Q: What does SCAN+rVV10 give for the (001) Au₂Cu₃Al₂ surface [No. 12] (18.9 Å slab) (remark: doubtful: it includes the strain energy of another functional's geometry)?
A: The specific surface energy is 1.6 J/m^2.

Task: estimate the r2SCAN result for ZnAl5 [P2/m].
Answer: mean atomic volume 16 Å^3/atom

Task: estimate the PBEsol result for the (100) Fe₂Pd₈Sb surface [No. 12] (20.0 Å slab).
Answer: WF 4.5 eV

Task: estimate the r2SCAN result for TiNi3Si8 [R-3m].
Answer: formation enthalpy -0.3 eV per atom

Q: What does HSE06 give for the (001) ordered Si₀.₅Sn₀.₅ surface [No. 69] (hydrogen-terminated film, 5.5 Å thick)?
A: The conduction band minimum below the vacuum level is 3.8 eV.

Task: estimate the HSE06 result for the neutral Ag self-interstitial (Agᵢ) in AuAg₅Te₈ [No. 82] (28-atom supercell, elemental reference states) (remark: doubtful: it includes the strain energy of another functional's geometry).
Answer: formation enthalpy 0.2 eV

Task: estimate the HSE06 result for the (100) WTaAs₃ surface [No. 12] (11.0 Å slab).
Answer: WF 4.9 eV

Task: estimate the PBEsol result for a neutral vacancy on the Zr sublattice (VZr) (next to 2 La and 10 Zr) in LaZr₈ [No. 139] (27-site supercell).
Answer: near-Fermi-level density of states (DOS, window half-width ≈ 0.4 eV) 1.317 states/eV per atom

Task: estimate the PBEsol result for the neutral Sc self-interstitial (Scᵢ) in Sc₈RuCu₂ [No. 2] (33-atom supercell, elemental reference states).
Answer: formation enthalpy 2.6 eV

Q: What does r2SCAN give for neutral antisite Pb on the Ru sublattice (PbRu) in PbRu₂O₆ [No. 162] (27-site supercell)?
A: The average nearest-neighbor outward relaxation at the defect site is 0.234 Å and the greatest distance moved by any host atom is 0.241 Å.

Q: What does r2SCAN give for RbCdSbBr₅Cl [No. 1]?
A: The mean separation ⟨d⟩ between bromine and its 2 closest neighbors is 2.806 Å.

Q: What does HSE06 give for a neutral vacancy on the Ca sublattice (VCa) (next to 4 Ca and 12 Pt) in Ca₃LaPt₈ [No. 156] (36-site supercell)?
A: The near-Fermi-level density of states (DOS, window half-width ≈ 0.4 eV) is 0.379 states/eV per atom.

Q: What does r2SCAN+rVV10 give for a neutral lattice vacancy (VC) in C [No. 191] (72-site supercell)?
A: The average nearest-neighbor outward relaxation at the defect site is 0.029 Å and the greatest distance moved by any host atom is 0.029 Å.

Task: estimate the HSEsol result for neutral antisite Au on the Pd sublattice (AuPd) in Pd₂Au [No. 139] (27-site supercell).
Answer: near-Fermi-level density of states (DOS, window half-width ≈ 0.4 eV) 0.691 states/eV per atom

Task: estimate the HSE06 result for TlSe-type InGaTe2 [I4/mcm].
Answer: calculated largest gap near EF 0.311 eV and calculated HOMO-LUMO energy gap ΔEHL 0.311 eV

Task: estimate the r2SCAN result for RbK₂OsO₄ [No. 119].
Answer: formation enthalpy -1.5 eV per atom